When iron(III) oxide-hydroxide (space group R3m, no. 160) is calculated with r2SCAN+U+rVV10, the D<sub>calc</sub> is 3.98 g/cm^3 and the energy relative to competing phases is 57 meV atom⁻¹. When FeO(OH) (goethite, Pnma) is measured, the density is 4.28 g/cm³ (specific gravity).

We ran DFT-r2SCAN on MnCr<sub>2</sub>TeS<sub>3</sub> (space group Cm, no. 8) and found that its D<sub>calc</sub> is 4.62 g/cm^3, its energy relative to competing phases is 80 meV atom⁻¹ and its cohesive energy E<sub>c</sub> is 3.93 eV atom⁻¹.

We ran DFT-r2SCAN on Na<sub>2</sub>Pd<sub>3</sub>Se<sub>4</sub> (space group Immm, no. 71) and found that its D<sub>calc</sub> is 5.91 g/cm^3, its energy relative to competing phases is 9 meV atom⁻¹ and its cohesive energy E<sub>c</sub> is 3.42 eV atom⁻¹.

We ran r2SCAN+rVV10 on BaYbP<sub>2</sub>O<sub>6</sub> (space group P312, no. 149) and found that its D<sub>calc</sub> is 4.88 g/cm^3, its energy relative to competing phases is 116 meV atom⁻¹ and its cohesive energy E<sub>c</sub> is 5.77 eV atom⁻¹.

We ran r2SCAN+rVV10 on PbPdF<sub>6</sub> (space group R-3, no. 148) and found that its D<sub>calc</sub> is 6.04 g/cm^3, its energy relative to competing phases is 31 meV atom⁻¹ and its cohesive energy E<sub>c</sub> is 3.54 eV atom⁻¹.

We ran DFT-r2SCAN on ThIrSi (space group P63/mmc) and found that its D<sub>calc</sub> is 12.02 g/cm^3, its cohesive energy E<sub>c</sub> is 6.99 eV atom⁻¹ and its electronic DOS g(E<sub>F</sub>) is 0.886 per eV per atom.

We ran r2SCAN+U on HgNiO<sub>2</sub> (space group R-3m, no. 166) and found that its D<sub>calc</sub> is 9.34 g/cm^3 and its energy relative to competing phases is 12 meV atom⁻¹.

When LiCa<sub>3</sub>RuO<sub>6</sub> (space group R-3c, no. 167) is calculated with DFT-r2SCAN, the D<sub>calc</sub> is 4.11 g/cm^3, the energy relative to competing phases is -31 meV atom⁻¹ and the cohesive energy E<sub>c</sub> is 5.35 eV atom⁻¹.

When SbNS<sub>2</sub>Cl<sub>6</sub> (space group Immm, no. 71) is calculated with r2SCAN+rVV10, the D<sub>calc</sub> is 2.72 g/cm^3, the energy relative to competing phases is 72 meV atom⁻¹ and the cohesive energy E<sub>c</sub> is 2.70 eV atom⁻¹.

We ran r2SCAN+rVV10 on copper(II) tetracyanoborate (space group C2/m, no. 12) and found that its D<sub>calc</sub> is 1.74 g/cm^3, its energy relative to competing phases is 633 meV atom⁻¹ and its cohesive energy E<sub>c</sub> is 5.82 eV atom⁻¹.

When CaPb<sub>2</sub>TeO<sub>6</sub> (space group R-3, no. 148) is calculated with DFT-r2SCAN, the D<sub>calc</sub> is 7.84 g/cm^3, the energy relative to competing phases is 6 meV atom⁻¹ and the cohesive energy E<sub>c</sub> is 4.43 eV atom⁻¹. Experimentally, CaPb2TeO6 (monoclinic) has a density of 7.888 g/cm³ (X-ray density).

We ran DFT-PBE on hafnium tetraboride (space group P4/mbm, no. 127) and found that its D<sub>calc</sub> is 7.94 g/cm^3, its energy relative to competing phases is 330 meV atom⁻¹, its cohesive energy E<sub>c</sub> is 6.56 eV atom⁻¹ and its electronic DOS g(E<sub>F</sub>) is 0.19 per eV per atom.

We ran DFT-r2SCAN on Ir1 Nb1 O6 Sr2 (space group C2/m) and found that its D<sub>calc</sub> is 7.32 g/cm^3, its energy relative to competing phases is 4 meV atom⁻¹ and its cohesive energy E<sub>c</sub> is 6.04 eV atom⁻¹.

We ran DFT-r2SCAN on NaGe<sub>2</sub>MoO<sub>6</sub> (space group P-1, no. 2) and found that its D<sub>calc</sub> is 5.06 g/cm^3, its energy relative to competing phases is 56 meV atom⁻¹ and its cohesive energy E<sub>c</sub> is 5.02 eV atom⁻¹.

When MnTiO3 (space group Pnma) is calculated with r2SCAN+U, the D<sub>calc</sub> is 4.83 g/cm^3 and the energy relative to competing phases is 51 meV atom⁻¹. As measured, MnTiO3 (pyrophanite, R-3) has a density of 4.54 g/cm³.

When BaFeN (space group P4/nmm, no. 129) is calculated with r2SCAN+rVV10, the D<sub>calc</sub> is 5.84 g/cm^3, the energy relative to competing phases is 357 meV atom⁻¹, the cohesive energy E<sub>c</sub> is 4.25 eV atom⁻¹ and the electronic DOS g(E<sub>F</sub>) is 0.49 per eV per atom.